DFT (r2SCAN) gives Zn→Rh substitution (Zn in place of Rh) at the Σ3 (111)[1$\bar{1}$0] symmetric tilt GB in CsCl-structure RhAl (substitutional at the most compressed Rh site, one solute per 0.61 nm²) (remark: not checked against measurements; the solute relaxes over 1 Å off that site) a solute binding energy relative to a substitutional site in bulk RhAl, negative if bound of -1.32 eV.